Computed values

Compound; Space group; Case; Method; Remark; Result
V_O–N pair near the orthorhombic Hf0.5Zr0.5O2(100)/amorphous SiO2 heterointerface; -; at a depth of 0.7 Å in orthorhombic Hf0.5Zr0.5O2, measured from interface 1; DFT-HSE06; "one site in one model; a metastable level; the defect moves or rebonds away from this site; includes a wider rearrangement of the stack; this method missed its lab check"; trap level Et(+3/+2) referenced to EV of orthorhombic Hf0.5Zr0.5O2 2.54 eV
HfSiO4; I41/amd; Ge on Hf's site, charge +1, spin 1/2, about C1 symmetry, nucleus: O with 1 Si at 1.68 Å, 1 Ge at 1.93 Å and 1 Hf at 2.37 Å, 2.62 Å from the atom with the most spin; DFT-HSE06; the sign means little, as η is near 1; "¹⁷O NQCC -6.25 MHz; quadrupolar asymmetry parameter ηQ 0.96"
HfO2 (amorphous, 6.7 surface F per nm²); -; C atom (bonded to 2 C and O) of intact adsorbed hexafluoroacetylacetone (enol), surface coverage 0.84 nm⁻²; r2SCAN+rVV10; "one small patch, and a learned potential made the glass; the surface is metastable, as it has a lower form; a bond of the surface opens"; "minimum C–C bond length 1.33 Å; longest C-C bond distance 1.52 Å; r(C-O) 1.36 Å; z coordinate relative to the highest non-hydrogen atom of the slab without adsorbate -0.7 Å"
interstitial H in amorphous In-Sn oxide (In:Sn = 9:1); -; 153-atom sample no. 2, Fermi level at the conduction band minimum, against ½H2; HISS; "a learned potential made the glass; the activation energy is too high, to judge by measurements on In-Ga-Zn oxides"; sum of the lowest formation energy and the long-range migration barrier, charge +1 -0.16 eV
amorphous multicomponent oxide with In, Ga and Zn cations in a mole ratio of 1:3:6; -; "O atom (bonded to 2 Ga and 2 Zn; 3.07 Å from the defect) at an O vacancy (charge 0; the missing O was bonded to 2 Ga and 2 Zn; nearest metals Ga at 1.5 Å, Zn at 1.6 Å, Zn at 2.3 Å, Ga at 2.7 Å and Ga at 3.5 Å)"; DFT-r2SCAN; "not checked against measurements; a learned potential made the glass; with the core hole its sign may differ"; "initial-state O 1s binding energy relative to the average for oxygen in the defect-free film 0.86 eV; initial-state contribution to the O 1s binding energy shift, referenced to the same atom with no defect present -0.19 eV"
Ag; Fm-3m, cubic; interstitial C (C_i) diffusion; DFT-r2SCAN; this method missed its lab check on diffusivities; "migration energy for three-dimensional diffusion excluding zero-point energy 0.87 eV; 3D migration energy barrier Em with zero-point correction 0.85 eV"
Mo(111) with subsurface interstitial N; -; nitrogen overlayer of 5.8 atoms/nm² (3 per cell), most loosely bound atom at its most stable interstitial site 2.15–4.3 Å deep, others left adsorbed; rev-vdW-DF2; -; "largest atomic displacement in the host lattice caused by all the cell's nitrogen atoms together 0.53 Å; lattice distortion energy of the host per cell, induced by all N atoms together 2.44 eV"
all-amorphous Al2O3-on-InGa3Zn2O8 stack; -; "O atom (bonded to 1 H at 0.99 Å, 1 Al at 1.83 Å and 1 Ga at 1.96 Å; bonded to the added H; at the interface) at an O vacancy with added 2 H (charge +4; 0.7 Å into the amorphous InGa3Zn2O8 from the interface) in a stack"; PBEsol ΔSCF on HSE06 geometries; "atoms' shifts narrowly missed their lab check; one small model of the interface; includes a wider rearrangement of the stack; the passivant doesn't stay bonded at the defect"; "core-level O 1s binding-energy shift (relative to the mean line inside the atom's own layer without the defect) 2.41 eV; initial-state part of the O 1s shift (relative to the mean line inside the atom's own layer without the defect) 1.33 eV; final-state (screening) part of the O 1s shift (relative to the mean line inside the atom's own layer without the defect) 1.08 eV"
protonolysis reaction Si(NH2)3(OCH3)(g) + NH3(g) → Si(NH2)4(g) + CH3OH(g); -; -; r2SCAN-D4//ωB97X-D3(BJ); the same calculation in ωB97M-V missed its lab check on activation energies; enthalpy of activation at 298 K (singlet pathway, from separated reactants) 100.1 kJ/mol
a-In-Ga-O (cation ratio In:Ga = 1:2); -; "In atom (neighbours O at 2.07, 2.09, 2.15, 2.20 and 2.23 Å; nearest metal Ga at 3.18 Å), melt-quench model no. 4, without defects"; r2SCAN ΔSCF; "not checked against measurements; a learned potential made the glass"; In 3d BE shift vs. mean In BE of the defect-free film 0.00 eV
CH2CH2I adsorbate on Ir(111) precovered with ethylcyclopentadienyl at an areal density of 1.9 nm⁻²; -; supercell area of 1.61 nm²; rev-vdW-DF2; -; "minimum adsorbate–surface C–Ir distance 2.13 Å; minimum adsorbate–surface I–Ir distance 2.67 Å; maximum C-H bond length within the adsorbate 1.11 Å; C–C bond length in the adsorbate 1.50 Å; adsorbate C–I bond length 2.23 Å"
t-phase Hf0.5Zr0.5O2 (P42/nmc) doped with 3.12% Sc (cation-site basis) and 1.56% F (anion-site basis); -; zero pressure, one Zr16Hf15ScO63F SQS; r2SCAN+rVV10; this method missed its lab check; E − E_Pca2_1 56.9 meV per formula unit
iridium substituting for a single silicon atom 3.1 Å beneath the nickel-terminated (100) surface of delta-Ni2Si; -; b < a < c setting; BEEF-vdW on rescaled rev-vdW-DF2 geometries; "the same calculation in rev-vdW-DF2 missed its lab check on pure metals; a whole plane shifted sideways, so it may depend on the slab's size"; segregation energy ΔE_seg referenced to a like site 3.5 Å beneath the surface (negative values favour this site) -0.21 eV
carbon substituting for oxygen together with added fluorine near the amorphous Al2O3/amorphous InGaZnO4 interface; -; z = 2.8 Å into amorphous InGaZnO4, with z = 0 at interface 1; DFT-r2SCAN; "one site in one model; includes a wider rearrangement of the stack; an unsure charge correction; not checked against measurements"; "Eb (positive if bound) vs. interstitial F 6.3 Å into amorphous InGaZnO4, EF at the valence band maximum of amorphous InGaZnO4 0.82 eV; Eb(F) referenced to F interstitial 6.3 Å inside a-InGaZnO4, bound > 0, EF = midgap of a-InGaZnO4 0.82 eV; binding energy relative to interstitial F 6.3 Å into amorphous InGaZnO4, bound positive, Fermi level at the amorphous InGaZnO4 conduction band edge 0.82 eV"
anatase TiO2:H (I41/amd) with H_O on 3.12% of O sites, 1.8×10²¹ cm⁻³; -; periodically repeated neutral dopants, lattice constants fixed at the undoped r2SCAN values, no SOC; LAK on r2SCAN geometries; the same calculation in HSE06 missed its lab check; "optical effective mass along the c axis (undoped host, rigid bands, same electron concentration) 13.5 m_e; optical effective mass perpendicular to the c axis (undoped host, rigid bands, same electron concentration) 0.782 m_e"
anatase TiO2; I4_1/amd, tetragonal; N at an interstitial site (N_i), at the global minimum of its migration energy profile; DFT-HSE06; not checked against measurements; "lowest eigenvalue of the elastic dipole tensor in charge state -1, with the Fermi level at the VBM (positive for lattice expansion) 3.7 eV; second-largest principal value of the elastic dipole tensor Pij at q = -1 with the Fermi level at the valence band edge (positive sign for expansion) 5.1 eV; P1 in the -1 charge state for EF = Ev (elastic dipole principal values ordered P1 ≥ P2 ≥ P3, positive for dilatation of the crystal) 7.1 eV"
CuZn; Pm-3m, cubic; tensile loading in the [111] direction, uniaxial stress state; DFT-PBEsol; past the first instability in r2SCAN; "true stress at 5% tensile strain 9.02 GPa; true stress at 7.5% tensile strain 11.8 GPa; true stress at 10% tensile strain 13.5 GPa; true stress at 12.5% tensile strain 15.1 GPa; true stress at 15% tensile strain 15.6 GPa; true stress at 17.5% tensile strain 16.0 GPa"
near-interface V_O, a-Al2O3 on bixbyite In2O3(001); -; 7.2 Å into bixbyite In2O3 from interface 2, site bonded to 4 In; DFT-HSE06; "one site in one model; this method missed its lab check"; Hubbard U of the defect level, U_eff, with q = +1 as the middle charge state 0.03 eV
chlorine atom adsorbed on Al/Rh-terminated RhAl (110) with a prior Cl coverage of 6.9 per nm²; -; supercell area of 1.01 nm²; rev-vdW-DF2; -; "minimum adsorbate–surface Cl–Al distance 2.33 Å; minimum adsorbate–surface Cl–Rh distance 2.54 Å"
cubic Y2O3; -; F–Ca defect pair (F_O–Ca_Y), charge +1, spin 1/2, on the Y site with 6 O at a mean 2.28 Å, about C1 symmetry, nucleus: O with 4 Y at 2.22 to 2.38 Å, 2.97 Å from the atom with the most spin; DD-PBE0 on HSE06 geometries; -; "Fermi contact hyperfine coupling a_iso of ¹⁷O -7.76 MHz; ¹⁷O anisotropic hfi parameter (A∥ − a)/2 -7.83 MHz; ¹⁷O NQCC 1.06 MHz; Voronoi atomic spin population ρ 0.043 electrons"
aluminum on the silicon site near the interface of Si3N4 on polar-face Al0.25Ga0.75N; -; 2.6 Å inside a-Si3N4, from interface 1, the metal face (0001) of Al0.25Ga0.75N against Si3N4, at a 4-fold N-coordinated site; DFT-r2SCAN; "one site in one model; shallow levels aren't counted; the defect moves or rebonds away from this site; a charge that is stable in HSE06 wasn't tried in r2SCAN"; "stable charge state at the VBM of Al0.25Ga0.75N 0.00 e; stable charge q at the Al0.25Ga0.75N conduction-band edge Fermi level position -1 e"
WCl5 adsorbed on the silicon-terminated (112) face of tetragonal WSi2 already covered with 18.5 tungsten atoms per square nanometer; -; supercell area of 1.24 nm²; rev-vdW-DF2; "an adsorbed state may be short-lived; it may split as it lands; the layer is metastable"; "sum of net atomic Bader charges over the adsorbate -1.82 e; adsorption-induced work function shift Δφ 0.55 eV; maximum harmonic vibrational wavenumber of the adsorbate 309 cm-1"
the aqueous cleavage of the Si-Sb bond of SiH2(OH)-SbH2 (a cluster model of antimony-doped silicon) by F⁻ with NH4⁺; -; 3 further explicit waters, etchant at 1 mol/L, its parts already together, associative path; ωB97M-V/C-PCM//B3LYP-D4; "this method missed its lab check; the change with temperature is unreliable; the vibrations don't confirm a saddle"; common logarithm of the transition-state theory (TST) rate per bond per second with 1 molar pre-associated etchant at 80 °C 5.7
SiFCH3 adsorbed on Co/Si-terminated CoSi2(110); -; -; optB88-vdW//rev-vdW-DF2; the same calculation in rev-vdW-DF2 missed its lab check; formation energy relative to CH4(g), SiH4(g), HF(g) and H2(g) -1.70 eV